[r2SCAN+rVV10] iridium cluster (n = 4) on a bare IrO2(110) substrate, most favorable stacked or standing-up configuration (remark: the thin slab distorts): smallest Ir-Ir separation within the cluster = 2.34 Å, nearest-neighbour distance to surface O = 1.96 Å, net atomic charge summed over the cluster, Bader method = 1.29 e, m_s of the cluster (Hirshfeld, net) = 0.5 μB, cluster/support interaction energy with the isolated cluster kept at its adsorbed geometry (positive for attraction) = 10.76 eV
[r2SCAN+rVV10] Ag(111)-supported Ir6 cluster, lowest-energy 2D structure, lying flat: smallest Ir-Ir separation within the cluster = 2.38 Å, nearest-neighbour distance to surface Ag = 2.65 Å, net atomic charge summed over the cluster, Bader method = -0.77 e, m_s of the cluster (Hirshfeld, net) = 0.6 μB, cluster/support interaction energy with the isolated cluster kept at its adsorbed geometry (positive for attraction) = 10.06 eV
[r2SCAN+rVV10] Ir_6 on one layer of hexagonal BN (h-BN), most favorable stacked or standing-up configuration: smallest Ir-Ir separation within the cluster = 2.32 Å, nearest-neighbour distance to surface N = 2.25 Å, net atomic charge summed over the cluster, Bader method = 0.02 e, m_s of the cluster (Hirshfeld, net) = 5.7 μB, cluster/support interaction energy with the isolated cluster kept at its adsorbed geometry (positive for attraction) = 2.23 eV
[r2SCAN+rVV10] a 2-atom Ir cluster on bare TaC(100), lowest heaped or upright form: smallest Ir-Ir separation within the cluster = 2.29 Å, nearest-neighbour distance to surface C = 1.94 Å, net atomic charge summed over the cluster, Bader method = -0.79 e, m_s of the cluster (Hirshfeld, net) = 1.4 μB, cluster/support interaction energy with the isolated cluster kept at its adsorbed geometry (positive for attraction) = 5.76 eV
[r2SCAN+rVV10] Cu(100)-supported Ir5 cluster, lowest-energy 2D structure, lying flat: smallest Ir-Ir separation within the cluster = 2.42 Å, nearest-neighbour distance to surface Cu = 2.48 Å, net atomic charge summed over the cluster, Bader method = -1.30 e, m_s of the cluster (Hirshfeld, net) = 2.9 μB, cluster/support interaction energy with the isolated cluster kept at its adsorbed geometry (positive for attraction) = 14.09 eV
[r2SCAN+rVV10] a 3-atom Ir cluster on bare Si0.5Ge0.5(100), with buckled dimers (p(2×2)), lowest form found, including any reaction with the surface (remark: an atom lies within the surface; it reacts with the surface, and a lower structure may well be missing): smallest Ir-Ir separation within the cluster = 3.00 Å, nearest-neighbour distance to surface Si = 2.22 Å, m_s of the cluster (Hirshfeld, net) = 0.2 μB, cluster/support interaction energy with the isolated cluster kept at its adsorbed geometry (positive for attraction) = 18.43 eV
[r2SCAN+rVV10] 4-atom Ir cluster on TiN(111) terminated by a complete NH layer at the positions of the next N layer, most favorable stacked or standing-up configuration (remark: an idealized termination): smallest Ir-Ir separation within the cluster = 2.39 Å, nearest-neighbour distance to surface N = 2.00 Å, net atomic charge summed over the cluster, Bader method = 0.13 e, m_s of the cluster (Hirshfeld, net) = 0.0 μB, cluster/support interaction energy with the isolated cluster kept at its adsorbed geometry (positive for attraction) = 4.79 eV
[PBEsol] a 6-atom Ir cluster on bare β-Mo2N(001), lowest flat-lying form (remark: the flat form isn't level): smallest Ir-Ir separation within the cluster = 2.40 Å, nearest-neighbour distance to surface Mo = 2.55 Å, net atomic charge summed over the cluster, Bader method = -3.08 e, m_s of the cluster (Hirshfeld, net) = 0.0 μB, cluster/support interaction energy with the isolated cluster kept at its adsorbed geometry (positive for attraction) = 24.30 eV